Computed values

- chalcopyrite-type LiPN₂, temperature: 300, doping: 19: scattering in proportion to the density of states in r2SCAN Seebeck coefficient at room temperature and an electron concentration of 10¹⁹ cm⁻³ (scattering rate proportional to the DOS) -160 μV/K, Seebeck coefficient α at n_h = 10¹⁹ cm⁻³ and T = 300 K with relaxation time τ ∝ 1/DOS 395 μV/K